formula  system  method  remark  s-projected atomic spin population (PAW sphere) [electrons]  p-electron spin moment of the atom within its PAW sphere [electrons]  d-orbital spin population in the atom's PAW sphere [electrons]
low-density a-InGaZnO₄ (ρ = 5.53 g/cm³)  Zn atom (neighbours O at 2.01, 2.06, 2.11, 2.16 and 2.28 Å; nearest metal Zn at 2.91 Å; 5.28 Å from the defect) at an O vacancy holding one H (charge 0; as H on metal; the missing O was bonded to 1 In, 1 Ga and 2 Zn; nearest metals Ga at 1.9 Å, Zn at 2.0 Å, In at 2.2 Å, Zn at 2.7 Å and Ga at 3.5 Å)  r²SCAN  a learned potential made the glass; it may ionize in a larger cell; this form is never the stable one in HSE06  0.006  0.004  0.001